DFT results

A15 GeV3 (Pm-3n), +2.4% strain applied along the [110] axis | r2SCAN+rVV10 | DOS within ~0.2 eV of E_F: 1.335 states/eV per atom | E(ε) − E(0): 3.355 meV/atom | uniaxial stress (+ tensile, − compressive): 4.056 GPa